Computed values

Formula; Symmetry; System; lab value; Functional; Remark; Result
RuCo4Si5; P4/mmm; -; -; PET-OMat-S (machine-learned potential); without LO-TO splitting; highest Γ-point phonon frequency 432 cm-1
GaAl7N8; Fmm2; -; -; HSE12; -; "calculated largest spacing between adjacent energy levels near the Fermi level 4.745 eV; calculated energy gap between occupied and unoccupied states 4.745 eV"
(010)-oriented ZnBi2O4 surface; C2/m; 6.8 Å thin film; -; r²SCAN+rVV10; -; ionization energy 5.61 eV
SrYSb; I4/mmm; -; -; r2SCAN meta-GGA; -; density of states within about 0.4 eV of the Fermi energy 0.922 states/eV per atom
cubic La2O3; Ia-3; -; a = 11.309 Å (cubic, powder, 298 K, minority phase in V-Fe-Ti-Cr-La alloy, 5 at% La, XRD Rietveld refinement); DFT (PBEsol); -; cell parameter a 11.28 Å
CaPuO4; R-3m; (11-20) surface, 3.8 Å film; -; PBEsol+U; -; maximum spin magnetic moment on a single atom 2.129 Bohr magnetons
Ti3V2C5; -; (010)-oriented film, roughly 8 Å in thickness, outermost Ti sites occupied by Ta; -; DFT (PBEsol); -; "average nearest-neighbor distance ⟨d_NN⟩ 2.030 Å; thickness between the outermost atoms 6.577 Å; distance from a substituted site to the nearest host atom in the film 2.026 Å"
(010)-oriented ScHf2Zr3N6 surface; C2/m; 9.6 Å thin film; -; r²SCAN+SOC; -; calculated energy band gap 0.00 eV
TiW2; Fd-3m; neutral Ti antisite on the W site, 24 atoms per supercell; -; LAK; -; density of states within about 0.4 eV of the Fermi energy 0.541 states/eV per atom
(100)-oriented FeIr2Pt surface; I-4m2; 7.6 Å thin film; -; HISS; -; calculated energy band gap 0.00 eV
CdZnSeTe; P1; neutral Zn vacancy (site 2 of 4), 32-atom cell, from the pure elements; -; PBEsol+D3(BJ); doubtful: it includes the strain energy of another functional's geometry; E_form 2.79 eV
In4NP3; P3m1; neutral vacant P site (site 1 of 3), 32 atoms per supercell; -; HSE06 hybrid DFT; -; calculated energy gap between occupied and unoccupied states 0.000 eV
BaAu2SiS3Se; P1; -; -; PET-MAD-S 1.6 (machine-learned potential); -; E_form -0.99 eV atom⁻¹
(11-20)-oriented KVSe2 surface; P63/mmc; 5.2 Å thin film; -; DFT (PBEsol); doubtful: the cells may differ in a second way, such as a distortion that only some of them made, so their differences needn't come from the stated change; E_vac − E_CBM 3.55 eV
(010)-oriented Ni3AgSn3 surface; Cm; 10.2 Å thin film; -; HISS; -; calculated energy band gap 0.00 eV
Cs2AgNbS4; Fddd; (010) surface, 7.0 Å film; -; DFT (PBEsol); -; E_surf 0.18 J/m2